With r2SCAN+rVV10, we obtain for tetragonal Li₂PbSiS₄ in I4̄2m a heat of formation of -1.10 eV atom⁻¹.